Calculated properties

ωB97M-V/SMD//B3LYP-D4 with no outer waters gives [MoO2(C2O4)(H2O)2] (solvent: water) (distorted octahedral, singlet, ligand bound by 2 carboxyl O; ligand, in any protonation state: oxalate) a HOMO energy of -10.414 eV, a LUMO energy (may be a diffuse state) of -0.909 eV, a continuum solvation energy of -206.9 kJ/mol and a dipole moment of 17.68 D.
ωB97M-V/SMD//B3LYP-D4 with no outer waters gives the aqueous [Al(C6H5O7)(OH)(H2O)2]⁻ ion (octahedral, singlet, ligand bound by 1 alcohol OH and 2 carboxyl O, protonated at coordinated alcohol O; ligand, in any protonation state: citrate) a HOMO energy of -9.785 eV, a LUMO energy (may be a diffuse state) of 0.651 eV, a continuum solvation energy of -358.4 kJ/mol and a dipole moment (about the center of mass) of 12.29 D.
ωB97M-V/SMD//B3LYP-D4 with no outer waters predicts that the [Ga(C7H6N2)(H2O)5]³⁺ complex in water (octahedral, singlet, ligand bound by 1 ring N, protonated at ring N; ligand, in any protonation state: benzimidazole) has a HOMO energy of -9.303 eV, a LUMO energy (may be a diffuse state) of 0.178 eV, a continuum solvation energy of -1780.5 kJ/mol and a dipole moment (about the center of mass) of 20.06 D.
ωB97M-V/SMD//B3LYP-D4 with no outer waters predicts that [Mn(NH3)(OH)(H2O)4]²⁺(aq) (octahedral, S = 2) has a HOMO energy of -10.768 eV, a LUMO energy (may be a diffuse state) of -1.253 eV, a continuum solvation energy of -961.0 kJ/mol and a dipole moment (about the center of mass) of 11.18 D.
ωB97M-V/SMD//B3LYP-D4 with no outer waters predicts that aqueous [B(C2H3O2)(OH)3]⁻ (tetrahedral, singlet, ligand bound by 1 carboxyl O; ligand, in any protonation state: acetate) has a HOMO energy of -10.129 eV, a LUMO energy (may be a diffuse state) of 0.839 eV, a continuum solvation energy of -288.7 kJ/mol and a dipole moment (about the center of mass) of 7.53 D.
ωB97M-V/SMD//B3LYP-D4 with no outer waters gives the [AsO3(HO2)]²⁻ dianion in the aqueous phase (tetrahedral, singlet, ligand bound by 1 O, protonated at O; ligand, in any protonation state: peroxide) a HOMO energy of -9.397 eV, a LUMO energy (may be a diffuse state) of 1.011 eV, a continuum solvation energy of -930.9 kJ/mol and a dipole moment (about the center of mass) of 2.68 D.
ωB97M-V/SMD//B3LYP-D4 with no outer waters predicts that the [RuF4(H2O)2]²⁻ dianion in the aqueous phase (octahedrally coordinated, singlet spin state) has a HOMO energy of -6.620 eV, a LUMO energy (may be a diffuse state) of 0.918 eV, a continuum solvation energy of -963.5 kJ/mol and a dipole moment (about the center of mass) of 8.88 D.
ωB97M-V/SMD//B3LYP-D4 with no outer waters gives aqueous C2H3N (singlet; ligand, in any protonation state: acetonitrile) a HOMO energy of -11.780 eV, a LUMO energy (may be a diffuse state) of 1.219 eV, a continuum solvation energy of -17.9 kJ/mol and a dipole moment of 5.35 D.
ωB97M-V/SMD//B3LYP-D4 with no outer waters predicts that aqueous C6H6O2 (singlet, protonated at phenolic O ×2; ligand, in any protonation state: catecholate) has a HOMO energy of -8.312 eV, a LUMO energy (may be a diffuse state) of 1.026 eV, a continuum solvation energy of -33.1 kJ/mol and a dipole moment of 3.54 D.
ωB97M-V/SMD//B3LYP-D4 with no outer waters gives [Co(H2O2)(O2)(H2O)4]⁺(aq) (octahedral, quintet, ligand bound by 1 O and 1 OH, protonated at O and coordinated O; ligand, in any protonation state: peroxide) (remark: a ligand is largely a radical, so the oxidation state is only formal) a HOMO energy of -8.960 eV, a LUMO energy (may be a diffuse state) of -0.144 eV, a continuum solvation energy of -414.6 kJ/mol and a dipole moment (about the center of mass) of 15.75 D.
ωB97M-V/SMD//B3LYP-D4 with no outer waters predicts that [ReOF5(H2O)] (solvent: water) (PBPY-7, singlet) has a HOMO energy of -13.337 eV, a LUMO energy (may be a diffuse state) of -2.345 eV, a continuum solvation energy of -75.4 kJ/mol and a dipole moment of 9.02 D.
ωB97M-V/SMD//B3LYP-D4 with no outer waters predicts that the aqueous [AsO2(H3SiO4)(OH)]⁻ ion (tetrahedral, singlet, ligand bound by 1 O, protonated at O ×3; ligand, in any protonation state: silicate) has a HOMO energy of -10.446 eV, a LUMO energy (may be a diffuse state) of 0.557 eV, a continuum solvation energy of -310.4 kJ/mol and a dipole moment (about the center of mass) of 8.05 D.
ωB97M-V/SMD//B3LYP-D4 with no outer waters predicts that [Pb(C6H4O2)(H2O)2] (solvent: water) (distorted seesaw, singlet, ligand bound by 2 phenolic O; ligand, in any protonation state: catecholate) has a HOMO energy of -7.293 eV, a LUMO energy (may be a diffuse state) of 0.777 eV, a continuum solvation energy of -140.0 kJ/mol and a dipole moment of 9.63 D.
ωB97M-V/SMD//B3LYP-D4 with no outer waters predicts that the aqueous [Hf(C6H5O7)(OH)2(H2O)2]⁻ ion (capped octahedral, singlet, ligand bound by 1 alcohol O and 2 carboxyl O, protonated at carboxyl O; ligand, in any protonation state: citrate) has a HOMO energy of -9.584 eV, a LUMO energy (may be a diffuse state) of 0.679 eV, a continuum solvation energy of -349.1 kJ/mol and a dipole moment (about the center of mass) of 15.31 D.
ωB97M-V/SMD//B3LYP-D4 with no outer waters predicts that [Co(C3H4N2)(H2O)5]²⁺(aq) (octahedral, quartet, ligand bound by 1 ring N, protonated at ring N; ligand, in any protonation state: imidazole) has a HOMO energy of -9.318 eV, a LUMO energy (may be a diffuse state) of 0.404 eV, a continuum solvation energy of -842.6 kJ/mol and a dipole moment (about the center of mass) of 9.57 D.
ωB97M-V/SMD//B3LYP-D4 with no outer waters predicts that [MoO(OH)3(H2O)] (solvent: water) (distorted trigonal bipyramidal, doublet) has a HOMO energy of -9.042 eV, a LUMO energy (may be a diffuse state) of 0.038 eV, a continuum solvation energy of -112.2 kJ/mol and a dipole moment of 5.90 D.
ωB97M-V/SMD//B3LYP-D4 with no outer waters predicts that [Ru(C4H3O4)(OH)(H2O)4]⁺(aq) (octahedral, doublet, ligand bound by 1 carboxyl O, protonated at carboxyl O; ligand, in any protonation state: maleate) has a HOMO energy of -9.225 eV, a LUMO energy (may be a diffuse state) of -0.600 eV, a continuum solvation energy of -368.6 kJ/mol and a dipole moment (about the center of mass) of 14.10 D.
ωB97M-V/SMD//B3LYP-D4 with no outer waters gives aqueous [BOF2(OH)]²⁻ (tetrahedral, singlet) a HOMO energy of -8.686 eV, a LUMO energy (may be a diffuse state) of 0.978 eV, a continuum solvation energy of -1052.0 kJ/mol and a dipole moment (about the center of mass) of 7.11 D.
ωB97M-V/SMD//B3LYP-D4 with no outer waters predicts that aqueous [Ni(CH2N5)(OH)(H2O)4] (octahedral, triplet, ligand bound by 1 ring N; ligand, in any protonation state: 5-aminotetrazolate) has a HOMO energy of -8.666 eV, a LUMO energy (may be a diffuse state) of 0.645 eV, a continuum solvation energy of -161.0 kJ/mol and a dipole moment of 4.81 D.
ωB97M-V/SMD//B3LYP-D4 with no outer waters predicts that the aqueous [VCl(OH)3(H2O)]⁻ ion (trigonal bipyramidal, triplet) has a HOMO energy of -8.358 eV, a LUMO energy (may be a diffuse state) of 0.715 eV, a continuum solvation energy of -295.4 kJ/mol and a dipole moment (about the center of mass) of 5.13 D.
ωB97M-V/SMD//B3LYP-D4 with no outer waters predicts that aqueous [Mn(C2H2N3)(H2O)5]⁺ (octahedral, sextet, ligand bound by 1 ring N; ligand, in any protonation state: 1,2,4-triazole) has a HOMO energy of -9.182 eV, a LUMO energy (may be a diffuse state) of 0.442 eV, a continuum solvation energy of -372.9 kJ/mol and a dipole moment (about the center of mass) of 18.22 D.
ωB97M-V/SMD//B3LYP-D4 with no outer waters predicts that [Cd(H3SiO4)(H2O)5]⁺(aq) (octahedral, singlet, ligand bound by 1 O, protonated at O ×3; ligand, in any protonation state: silicate) has a HOMO energy of -10.576 eV, a LUMO energy (may be a diffuse state) of 0.272 eV, a continuum solvation energy of -367.1 kJ/mol and a dipole moment (about the center of mass) of 12.10 D.
ωB97M-V/SMD//B3LYP-D4 with no outer waters predicts that [Cu(OH)3(H2O)] (solvent: water) (square planar, spin multiplicity 1) has a HOMO energy of -10.681 eV, a LUMO energy (may be a diffuse state) of -1.955 eV, a continuum solvation energy of -95.6 kJ/mol and a dipole moment of 4.00 D.
ωB97M-V/SMD//B3LYP-D4 with no outer waters gives the [Fe(C2H8N2)2(H2O)2]³⁺ complex in water (octahedral, doublet, ligand bound by 4 amine N; ligand, in any protonation state: ethylenediamine) a HOMO energy of -11.535 eV, a LUMO energy (may be a diffuse state) of -0.861 eV, a continuum solvation energy of -1779.6 kJ/mol and a dipole moment (about the center of mass) of 4.74 D.
ωB97M-V/SMD//B3LYP-D4 with no outer waters gives aqueous [RuF2(H2O)4] (octahedral, singlet) a HOMO energy of -7.382 eV, a LUMO energy (may be a diffuse state) of 0.583 eV, a continuum solvation energy of -214.9 kJ/mol and a dipole moment of 12.81 D.
ωB97M-V/SMD//B3LYP-D4 with no outer waters predicts that aqueous [Ag(H2O)5]⁺ (trigonal bipyramidal, singlet) (remark: a structure keeps a stray imaginary mode) has a HOMO energy of -9.679 eV, a LUMO energy (may be a diffuse state) of 0.232 eV, a continuum solvation energy of -294.4 kJ/mol and a dipole moment (about the center of mass) of 1.98 D.
ωB97M-V/SMD//B3LYP-D4 with no outer waters predicts that C6H5O2⁻ in water (singlet, protonated at phenolic O; ligand, in any protonation state: catecholate) has a HOMO energy of -7.154 eV, a LUMO energy (may be a diffuse state) of 1.210 eV, a continuum solvation energy of -247.5 kJ/mol and a dipole moment (about the center of mass) of 6.09 D.
ωB97M-V/SMD//B3LYP-D4 with no outer waters predicts that [GeF2(OH)2(H2O)2] (solvent: water) (octahedrally coordinated, singlet spin state) has a HOMO energy of -11.369 eV, a LUMO energy (may be a diffuse state) of 0.485 eV, a continuum solvation energy of -153.7 kJ/mol and a dipole moment of 11.53 D.
ωB97M-V/SMD//B3LYP-D4 with no outer waters gives the aqueous [Cu(C6H5O2)(OH)]⁻ ion (linear, singlet, ligand bound by 1 phenolic O, protonated at phenolic O; ligand, in any protonation state: catecholate) a HOMO energy of -7.542 eV, a LUMO energy (may be a diffuse state) of 0.863 eV, a continuum solvation energy of -228.9 kJ/mol and a dipole moment (about the center of mass) of 5.69 D.
ωB97M-V/SMD//B3LYP-D4 with no outer waters predicts that aqueous [VF4(H2O)2]²⁻ (distorted octahedral, quartet) has a HOMO energy of -6.009 eV, a LUMO energy (may be a diffuse state) of 0.900 eV, a continuum solvation energy of -931.8 kJ/mol and a dipole moment (about the center of mass) of 8.25 D.
ωB97M-V/SMD//B3LYP-D4 with no outer waters predicts that [Cr(C2H4NO2)(H2O)4]²⁺(aq) (octahedral, quartet, ligand bound by 1 amine N and 1 carboxyl O; ligand, in any protonation state: glycinate) has a HOMO energy of -10.631 eV, a LUMO energy (may be a diffuse state) of -0.029 eV, a continuum solvation energy of -1045.4 kJ/mol and a dipole moment (about the center of mass) of 21.55 D.
ωB97M-V/SMD//B3LYP-D4 with no outer waters gives the [Ru(C3H4N2)2(H2O)4]³⁺ complex in water (octahedral, doublet, ligand bound by 2 ring N, protonated at ring N ×2; ligand, in any protonation state: pyrazole) a HOMO energy of -9.864 eV, a LUMO energy (may be a diffuse state) of -2.116 eV, a continuum solvation energy of -1716.8 kJ/mol and a dipole moment (about the center of mass) of 12.55 D.